Calculated properties

Formula	Symmetry	Method	Result
LiCaGaN₂	P2₁/c, monoclinic	DFT-r2SCAN	stiffness matrix element C11 235 GPa; stiffness matrix element C12 64.9 GPa; stiffness matrix element C13 58.2 GPa; stiffness matrix element C22 214 GPa; stiffness matrix element C23 53.0 GPa; stiffness matrix element C33 236 GPa
ZrNi₄As₂	P4₂/mnm, tetragonal	DFT-r2SCAN	stiffness matrix element C11 257 GPa; stiffness matrix element C12 142 GPa; stiffness matrix element C13 149 GPa; stiffness matrix element C33 291 GPa; stiffness matrix element C44 79.8 GPa; stiffness matrix element C66 81.0 GPa
Mg₂FeRuAs₂	C2/m, monoclinic	DFT-r2SCAN	stiffness matrix element C11 167 GPa; stiffness matrix element C12 66.6 GPa; stiffness matrix element C13 75.4 GPa; stiffness matrix element C22 154 GPa; stiffness matrix element C23 59.1 GPa; stiffness matrix element C33 177 GPa
Ba₃Cu₂Ga₃	C2/m, monoclinic	DFT-r2SCAN	stiffness matrix element C11 52.4 GPa; stiffness matrix element C12 26.9 GPa; stiffness matrix element C13 13.4 GPa; stiffness matrix element C22 78.3 GPa; stiffness matrix element C23 16.5 GPa; stiffness matrix element C33 56.9 GPa
BiFeIrO₆	P-31c, trigonal	r²SCAN+U	stiffness matrix element C11 313 GPa; stiffness matrix element C12 144 GPa; stiffness matrix element C13 117 GPa; stiffness matrix element C33 180 GPa; stiffness matrix element C44 92.1 GPa; stiffness matrix element C15 -22.4 GPa
Bi₃CrSe₆	P2₁/m, monoclinic	r²SCAN+rVV10	stiffness matrix element C46 -9.7 GPa
Ba₂CaS₃	Immm, orthorhombic	r²SCAN+rVV10	stiffness matrix element C11 86.9 GPa; stiffness matrix element C12 17.6 GPa; stiffness matrix element C13 44.0 GPa; stiffness matrix element C22 108 GPa; stiffness matrix element C23 18.8 GPa; stiffness matrix element C33 91.6 GPa
VFeCo₂	P4/mmm, tetragonal	DFT-r2SCAN	stiffness matrix element C11 264 GPa; stiffness matrix element C12 148 GPa; stiffness matrix element C13 168 GPa; stiffness matrix element C33 232 GPa; stiffness matrix element C44 154 GPa; stiffness matrix element C66 154 GPa
Ni₃Pt₂	I4/mmm, tetragonal	DFT-r2SCAN	stiffness matrix element C11 371 GPa; stiffness matrix element C12 156 GPa; stiffness matrix element C13 194 GPa; stiffness matrix element C33 261 GPa; stiffness matrix element C44 127 GPa; stiffness matrix element C66 86.5 GPa
Ba₂Mg₃Au₂	C2/m, monoclinic	DFT-r2SCAN	stiffness matrix element C11 46.6 GPa; stiffness matrix element C12 27.8 GPa; stiffness matrix element C13 22.0 GPa; stiffness matrix element C22 56.8 GPa; stiffness matrix element C23 29.7 GPa; stiffness matrix element C33 45.6 GPa
YMg₂Pd₄In	R-3m, rhombohedral	DFT-r2SCAN	stiffness matrix element C11 162 GPa; stiffness matrix element C12 87.1 GPa; stiffness matrix element C13 74.8 GPa; stiffness matrix element C33 166 GPa; stiffness matrix element C44 22.7 GPa; stiffness matrix element C14 -14.1 GPa
VIrGe	F-43m, cubic	DFT-r2SCAN	stiffness matrix element C11 277 GPa; stiffness matrix element C12 169 GPa; stiffness matrix element C44 91.4 GPa
TbMgSn	I4/mmm, tetragonal	DFT-r2SCAN	stiffness matrix element C11 114 GPa; stiffness matrix element C12 53.3 GPa; stiffness matrix element C13 22.0 GPa; stiffness matrix element C33 135 GPa; stiffness matrix element C44 32.9 GPa; stiffness matrix element C66 71.6 GPa
BiAlBr6	P-1	r²SCAN+rVV10	stiffness matrix element C24 -1.0 GPa; stiffness matrix element C25 -0.6 GPa; stiffness matrix element C26 -0.3 GPa; stiffness matrix element C34 4.2 GPa; stiffness matrix element C35 -3.1 GPa; stiffness matrix element C36 -1.3 GPa
TaNb₂Si₂	P4/mbm, tetragonal	DFT-r2SCAN	stiffness matrix element C11 382 GPa; stiffness matrix element C12 146 GPa; stiffness matrix element C13 131 GPa; stiffness matrix element C33 322 GPa; stiffness matrix element C44 142 GPa; stiffness matrix element C66 130 GPa
Hf₃CN₂	Immm, orthorhombic	DFT-r2SCAN	stiffness matrix element C44 170 GPa; stiffness matrix element C55 217 GPa; stiffness matrix element C66 173 GPa
basic copper iodate	Pnma, orthorhombic	r²SCAN+rVV10	stiffness matrix element C44 22.0 GPa; stiffness matrix element C55 20.9 GPa; stiffness matrix element C66 39.3 GPa
Ca₂CuNiN₂	Pmmm, orthorhombic	DFT-r2SCAN	stiffness matrix element C44 48.3 GPa; stiffness matrix element C55 39.2 GPa; stiffness matrix element C66 33.9 GPa
HfPt₅Al	P4/mmm, tetragonal	DFT-r2SCAN	stiffness matrix element C11 324 GPa; stiffness matrix element C12 175 GPa; stiffness matrix element C13 161 GPa; stiffness matrix element C33 300 GPa; stiffness matrix element C44 105 GPa; stiffness matrix element C66 130 GPa
C₁₄H₂₆N₂O₈	C2, monoclinic	r²SCAN+rVV10	stiffness matrix element C46 -0.6 GPa
Sn5Se6	C2/m	r²SCAN+rVV10	stiffness matrix element C11 73.4 GPa; stiffness matrix element C12 28.0 GPa; stiffness matrix element C13 36.1 GPa; stiffness matrix element C22 73.5 GPa; stiffness matrix element C23 35.1 GPa; stiffness matrix element C33 64.8 GPa
Ba₂Ge₂Se₅	Pnma, orthorhombic	r²SCAN+rVV10	stiffness matrix element C44 27.3 GPa; stiffness matrix element C55 14.8 GPa; stiffness matrix element C66 15.1 GPa
C7H7NO6Zn	C2/c	r²SCAN+rVV10	stiffness matrix element C46 -1.7 GPa
NbCo4Ir	F-43m	DFT-r2SCAN	stiffness matrix element C11 358 GPa; stiffness matrix element C12 187 GPa; stiffness matrix element C44 97.0 GPa
Hf₄NiRh	I422, tetragonal	DFT-r2SCAN	stiffness matrix element C11 182 GPa; stiffness matrix element C12 178 GPa; stiffness matrix element C13 94.7 GPa; stiffness matrix element C33 168 GPa; stiffness matrix element C44 0.6 GPa; stiffness matrix element C66 2.6 GPa
C₁₀H₈F₃LiN₄O	P-1, triclinic	r²SCAN+rVV10	stiffness matrix element C45 0.7 GPa; stiffness matrix element C46 -2.2 GPa; stiffness matrix element C56 0.0 GPa
MnCuAu₄	C2/m, monoclinic	DFT-r2SCAN	stiffness matrix element C46 -3.4 GPa
YMn₃Al₄O₁₂	Im-3, cubic	r²SCAN+U	stiffness matrix element C11 415 GPa; stiffness matrix element C12 136 GPa; stiffness matrix element C44 156 GPa
Bi₂(SeO₃)₂(SeO₄)	C2/c, monoclinic	DFT-r2SCAN	stiffness matrix element C11 54.0 GPa; stiffness matrix element C12 19.4 GPa; stiffness matrix element C13 23.4 GPa; stiffness matrix element C22 53.0 GPa; stiffness matrix element C23 13.2 GPa; stiffness matrix element C33 111 GPa
Sr3Ga2(SeO3)6	R-3c	DFT-r2SCAN	stiffness matrix element C11 113 GPa; stiffness matrix element C12 44.6 GPa; stiffness matrix element C13 40.9 GPa; stiffness matrix element C33 61.0 GPa; stiffness matrix element C44 33.0 GPa; stiffness matrix element C14 8.8 GPa
La₃IrBiO	P2₁/m, monoclinic	r²SCAN+rVV10	stiffness matrix element C11 71.7 GPa; stiffness matrix element C12 45.7 GPa; stiffness matrix element C13 35.5 GPa; stiffness matrix element C22 110 GPa; stiffness matrix element C23 33.0 GPa; stiffness matrix element C33 91.3 GPa
BaMnRuAs₂	I-4m2, tetragonal	DFT-r2SCAN	stiffness matrix element C11 126 GPa; stiffness matrix element C12 42.1 GPa; stiffness matrix element C13 52.2 GPa; stiffness matrix element C33 100 GPa; stiffness matrix element C44 38.6 GPa; stiffness matrix element C66 51.2 GPa